Calculated properties

## zinc-blende Ge0.5Si0.5, Rh(Si)
r²SCAN with HSE06 band edges results
remark: less sure for a partly filled d or f shell
transition level ε(1+/0) measured from the VBM: 0.43 eV
transition level ε(1+/0) measured down from the CBM: 0.66 eV
transition level ε(0/1-) measured from the VBM: 0.88 eV
transition level ε(0/1-) measured down from the CBM: 0.21 eV

## self-trapped holes (a peroxide at charge +2) in amorphous In-Ga oxide (In:Ga = 1:2), Fermi level at the conduction band minimum, against the perfect film
HISS results
remark: a learned potential made the glass; not checked against measurements, and a related check on crystals missed
standard deviation over sites at the top of the valence band of the formation energy (charge +2): 0.40 eV

## a-InGaZnO4 model prepared by cooling at 270 K/ps, O atom (bonded to 3 In and 1 Ga; 2.55 Å from the defect) at interstitial H (charge -1; as a hydroxyl; nearest metals Zn at 2.3 Å, In at 2.5 Å, In at 2.6 Å, In at 2.7 Å and In at 2.9 Å)
LAK on r²SCAN geometries results
remark: such values missed their lab check; a learned potential made the glass; metals trap two of the electrons, and in HSE06 such forms are almost never as stable as charge +1
NQCC C_Q for ¹⁷O: 3.43 MHz

## baddeleyite-type hafnia, Cu(Hf), M_tot = 1 μ_B at q = 0, M_tot = 2 μ_B at q = -1, metastable state at q = 0
HISS results
remark: the same atoms are lower as another defect; may be a broken-symmetry spin state; the spin is unsure
total mass-weighted distortion ΔQ (0/-1): 3.18 amu^½ Å
ΔR_max between charge states 0 and -1: 0.13 angstrom